{"formula": "antiperovskite La3AlN", "sg": "Pm-3m", "xc": "r2SCAN with the coupling to phonons", "Sommerfeld coefficient γ in r2SCAN [mJ/(mol K²)]": 7.37}
{"formula": "TaZr2Si2", "sg": "P4/mbm", "xc": "r2SCAN with the coupling to phonons", "Sommerfeld coefficient γ in r2SCAN [mJ/(mol K²)]": 4.66}